First-principles data

crystal & symmetry & case & method & lowest zone-center optical phonon frequency (negative if imaginary) [cm⁻¹] \\
\hline
TaRhCoZn & I-4m2 & at 10 GPa & r²SCAN & 157.3 \\
CdI2-type VI$_2$ & - & - & MACE-MPA-0+D3(BJ) (machine-learned potential) & 96.54 \\